CaBe13 (Fm-3c) was studied in r²SCAN, where its nearest neighbours (Be–Be) equals 2.14 Å and its nearest neighbours (Ca–Be) equals 3.02 Å. Within r²SCAN+rVV10, Rb2HgZrCl6 (#148) is found to have a nearest neighbours (Zr–Cl) of 2.47 Å, a nearest neighbours (Rb–Cl) of 3.34 Å and a nearest neighbours (Hg–Cl) of 3.36 Å.